When Si (space group Ia-3) (at 2 GPa) is calculated with modified Tersoff (force field) (remark: without LO-TO splitting), the ω_max(Γ) is 534 cm⁻¹. Experimentally, Si (Fd-3m) at ambient pressure has a highest zone-centre phonon of 520 cm⁻¹ (Raman scattering).

We ran SevenNet-0 (machine-learned potential) on SnPb2Se2Te (space group P-3m1) (under biaxial strain of +4.5% in the (10-10) plane) (remark: without LO-TO splitting) and found that its ω_max(Γ) is 133 cm⁻¹.

We ran r²SCAN on Mn2ZrO6 (space group P-31m) (at 5 gigapascals) (remark: not the ground state; without LO-TO splitting) and found that its ω_max(Γ) is 789 cm⁻¹.

We ran HSE on CuPdSr2 (space group R3m) (remark: without LO-TO splitting) and found that its ω_max(Γ) is 184 cm⁻¹.

We ran r²SCAN on NiK2Sr2O2S2 (space group I4/mmm) (remark: without LO-TO splitting) and found that its ω_max(Γ) is 411 cm⁻¹.

We ran PET-MAD-S 1.6 (machine-learned potential) on AlGa3BAs5 (space group R3m) (remark: without LO-TO splitting) and found that its ω_max(Γ) is 614 cm⁻¹.

We ran HSE on NaKSbH (space group P3m1) (remark: without LO-TO splitting) and found that its ω_max(Γ) is 1704 cm⁻¹.

We ran r²SCAN on CoCa2O3 (space group Immm) (remark: without LO-TO splitting) and found that its ω_max(Γ) is 724 cm⁻¹.

When Sr2SeH2 (space group I4/mmm) (applied [110]–[001] shear of +4.5%) is calculated with r²SCAN (remark: without LO-TO splitting), the ω_max(Γ) is 960 cm⁻¹.

We ran r²SCAN on In2HgSrGe (space group I4mm) (under biaxial strain of -1.6% in the (110) plane) (remark: without LO-TO splitting) and found that its ω_max(Γ) is 194 cm⁻¹.

We ran GGA-PBEsol on Mg2SSe (space group P-4m2) (+0.5% biaxial strain in the (100) plane) (remark: without LO-TO splitting) and found that its ω_max(Γ) is 325 cm⁻¹.

We ran GGA-PBEsol on RhMg2 (space group I4/mcm) (remark: without LO-TO splitting) and found that its ω_max(Γ) is 327 cm⁻¹.

When MgCaGe (space group F-43m) is calculated with PBEsol+D3 (remark: without LO-TO splitting), the ω_max(Γ) is 230 cm⁻¹.

We ran GGA-PBEsol on PbPd5 (space group C2/m) (remark: without LO-TO splitting) and found that its ω_max(Γ) is 207 cm⁻¹.

We ran Tersoff (force field) on 15R-SiC (space group R3m) (+1.6% biaxial strain in the (11-20) plane) (remark: without LO-TO splitting) and found that its ω_max(Γ) is 979 cm⁻¹. Experimentally, unstrained SiC (15R, R3m) has a highest zone-centre phonon of 965 cm⁻¹ (Raman).

We ran optB88-vdW on L12 Pt3Ag (space group Pm-3m) (+2% uniaxial strain along [110]) (remark: without LO-TO splitting) and found that its ω_max(Γ) is 194 cm⁻¹.

When PdPtTa2 (space group Amm2) is calculated with GGA-PBEsol (remark: without LO-TO splitting), the ω_max(Γ) is 217 cm⁻¹.

We ran r²SCAN on HgAu2Cl2Br2 (space group C2) (lattice parameters set to Ag2HgCl2Br2 values) (remark: without LO-TO splitting) and found that its ω_max(Γ) is 300 cm⁻¹.

When NaLiO (space group F-43m) is calculated with r²SCAN (remark: without LO-TO splitting), the ω_max(Γ) is 378 cm⁻¹.

When CdPb3Se4 (space group C2/m) ((010) biaxial strain, ε_∥ = -2.25%, ε_⊥ = 0) is calculated with r²SCAN (remark: without LO-TO splitting), the ω_max(Γ) is 161 cm⁻¹.

We ran r²SCAN on zinc metatitanate (ZnTiO3) (space group P-1) (under biaxial strain of +1% in the (001) plane) (remark: without LO-TO splitting) and found that its ω_max(Γ) is 850 cm⁻¹.

We ran PET-MAD-S 1.6 (machine-learned potential) on In5ScN6 (space group P3m1) (remark: without LO-TO splitting) and found that its ω_max(Γ) is 623 cm⁻¹.

We ran PET-OMAD-S (machine-learned potential) on ordered Mg0.4Cd0.6S (space group I-4m2) (remark: without LO-TO splitting) and found that its ω_max(Γ) is 381 cm⁻¹.

When Pd2BaP2 (space group I4/mmm) is calculated with MACE-MPA-0 (machine-learned potential) (remark: without LO-TO splitting), the ω_max(Γ) is 261 cm⁻¹.